Computed values

Compound & Space group & Case & Method & Remark & Thermopower at 600 K for a doping level of 1e+18 cm⁻³ [uV/K] & Thermopower at 600 K for a doping level of 1e+19 cm⁻³ [uV/K] & Thermopower at 600 K for a doping level of 1e+20 cm⁻³ [uV/K] & Thermopower at 600 K for a doping level of 1e+21 cm⁻³ [uV/K] \\
\hline
tetragonal Cu$_{3}$VO$_{4}$ & No. 121 & hole carriers & r2SCAN+SOC & The undoped crystal's own electrons and holes change the coefficient by 10 μV/K or more up to 10²⁰ per cm³ at 600 K and up to 10²⁰ at 900 K, and the second set's often at heavier doping and lower temperature too. Those values, of which some even have their sign reversed, hang on the gap, and on giving electrons and holes the same relaxation time. r2SCAN usually makes a gap too narrow. HSE06 gives these bands a gap of 1.79 eV & -239 & 114 & 393 & 210 \\